Calculated properties

crystal	system	functional	remark	result
baddeleyite-type HfO₂	H interstitial neighboring Sc substituting for Hf, charge -1, spin 1/2, about C1 symmetry, nucleus: O with 1 H at 0.99 Å, 1 Sc at 2.12 Å and 2 Hf at 2.19 to 2.21 Å, 2.19 Å from the atom with the most spin	DD-PBE0 on HSE06 geometries	this charge is never the stable one	Fermi contact hyperfine coupling a_iso of ¹⁷O -36.1 MHz; anisotropic ¹⁷O hyperfine coupling constant b (A∥ = a + 2b) -9.36 MHz; ¹⁷O nuclear quadrupole coupling e²Qq/h -5.98 MHz; local spin population from Voronoi analysis 0.053 electrons
(101) surface of α-cristobalite SiO₂ with 4.9 Q³ silanols per nm²	reaction O-H* + SnEt4 → O-SnEt3* + C2H6 (first ligand exchange), 1.63 nm² surface cell	transition-state theory on HSE06-D3(BJ)//r2SCAN+rVV10	r2SCAN+rVV10 missed its lab check on barriers	log10 of the rate constant (s⁻¹) for reaction from the adsorbed state at 100 °C -1.2; log10 of the rate constant (s⁻¹) for reaction from the adsorbed state at 200 °C 1.7; log10 of the rate constant (s⁻¹) for reaction from the adsorbed state at 300 °C 3.6; log10 of the rate constant (s⁻¹) for reaction from the adsorbed state at 400 °C 4.9